Calculated properties

[vdW-DF-cx] rock-salt hafnium nitride (Fm-3m, No. 225): density of states within about 0.2 eV of the Fermi level = 0.304 states/eV per atom, mean Fermi velocity = 10.91 10⁵ m/s
[rVV10] C6H16ClN (P31c, No. 159), at 1.5 GPa (remark: without LO-TO splitting): highest zone-center phonon = 3067 cm-1